Computed values

In2GaAl3N6 (space group No. 156) was studied in DFT (LDA) (remark: without LO-TO splitting), where its top optical phonon equals 742 cm-1. Sc4InN5 (space group No. 12) was studied in PET-MAD-S 1.6 (machine-learned potential) (remark: without LO-TO splitting), where its top optical phonon equals 599 cm-1.